Computed values

Formula  System  Theory  Remark  Result
oxygen interstitial close to the amorphous HfO2/amorphous InGa3Zn2O8 interface  1.1 Å into the amorphous InGa3Zn2O8 from interface 1, bonded to 1 Hf + 1 O at charge +2, bonded to 1 Ga + 1 Hf + 1 In at charge -2  HISS  one site in one model; includes a wider rearrangement of the stack; not converged with the cell's size; the same calculation in HSE06 missed its lab check  trap energy ET − EV for the 0/-2 transition, with respect to the a-InGa3Zn2O8 valence band 2.25 eV
oxygen interstitial close to the amorphous Al2O3/amorphous InGa3Zn2O8 interface  1.9 Å into the amorphous InGa3Zn2O8 from interface 1, bonded to 2 Ga + 1 Zn at charge +1, bonded to 1 Ga + 1 In + 1 Zn at charge -2  HSE06 hybrid DFT  one site in one model; a metastable level; includes a wider rearrangement of the stack; the defect moves or rebonds away from this site; not converged with the cell's size; its depth differs with its charge; this method missed its lab check  trap energy ET − EV for the -1/-2 transition, with respect to the a-InGa3Zn2O8 valence band 1.02 eV; E_CBM(a-InGa3Zn2O8) − ε(-1/-2) 1.84 eV; trap energy ET − EV for the -1/-2 transition, with respect to the a-Al2O3 valence band 0.77 eV; E_CBM(a-Al2O3) − ε(-1/-2) 4.67 eV